Calculated properties

MACE-MPA-0 (machine-learned potential) predicts that a neutral Nb vacancy (next to 6 S) in NbSSe in P-6m2 (24-atom cell, from the pure elements) (remark: doubtful: it includes the strain energy of another functional's geometry) has an energy of formation of 5.34 eV.
SCAN predicts that an ultrathin sheet of Mo2S3Se in Pm (2L) (remark: doubtful) has a valence band maximum below the vacuum level of 5.97 eV.
r2SCAN predicts that a (110) slab of Cs2BrI in P4/mmm (slab thickness = 15.5 Å) has a nearest-neighbor distance averaged over all atoms of 3.776 Å, a slab thickness between the outermost nuclei of 12.95 Å and a minimum interatomic distance of 3.665 Å.
PBEsol predicts that a (11-20) slab of O2-type CoLiO2 (slab thickness = 7.0 Å) has a nearest-neighbor distance averaged over all atoms of 1.869 Å, a slab thickness between the outermost nuclei of 5.474 Å and a minimum interatomic distance of 1.816 Å.